Computed values

vdW-DF2 predicts that TMA/Ru(0001) (clean surface) (adsorbed without dissociation, 0.99/nm²) (remark: at best metastable, as a reacted form is lower in r2SCAN+rVV10) has a shortest adsorbate–surface Al–Ru distance of 2.62 angstrom.
r²SCAN+rVV10 predicts that AlMe2(OiPr) adsorbed on bare RuAl(110) (adsorbed without dissociation, 1.00/nm²) (remark: at best metastable, as a reacted form is lower in r2SCAN+rVV10) has a shortest adsorbate–surface Al–Ru distance of 2.49 angstrom, a shortest adsorbate–surface C–Ru distance of 2.29 angstrom, a shortest adsorbate–surface O–Al distance of 1.93 angstrom, a largest change in Al-C bond length on adsorption of 0.251 angstrom, a largest change in Al-O bond length on adsorption of 0.140 angstrom and a largest change in C-H bond length on adsorption of 0.028 angstrom.